{"compound": "the second transition state in the aqueous cleavage of the In-P bond of In(OH)2(H2O)-PH2 (a cluster model of InP) by HF", "system": "no further explicit waters, etchant at 1 mol/L, a path on which the metal first binds the new group; at this point: In-F forms and H transfer", "method": "B3LYP-D4/C-PCM", "In–P distance to the leaving group [Å]": 2.569, "magnitude of the imaginary wavenumber [cm^-1]": 105, "length of the partially formed In-F bond [Å]": 2.720, "angle of the bond being formed to the leaving-group bond [degrees]": 65}